DFT results

HSE06 gives tetragonal K2BaIrO4 (space group I-4m2) ((001) in-plane biaxial strain of -2%) an out-of-plane strain normal to (001) of 1.273 %.